Within HSE06, ScTiSbO6 (P4_2nm, #102) is found to have a volume of 11.2 Å³/atom.
Within r2SCAN, MoO2F2 (P-3, #147) is found to have a volume of 15.8 Å³/atom.
Within r2SCAN, LiMg2InS4 (P2/m, #10) is found to have a volume of 18.1 Å³/atom.
WMoTe4 (P-6m2) was studied in r2SCAN+rVV10, where its volume equals 25.8 Å³/atom.
Nd2BiO (P4/nmm, #129) was studied in r2SCAN, where its volume equals 25.0 Å³/atom.
Within rev-vdW-DF2, Ge2As2Te5 (P-3m1, #164) is found to have a volume of 27.5 Å³/atom.
Pb2Ac2O7 (Fd-3m, #227) was studied in r2SCAN, where its volume equals 16.1 Å³/atom.
Ta2MoZnGa (Cmmm) was studied in r2SCAN+rVV10, where its volume equals 15.7 Å³/atom.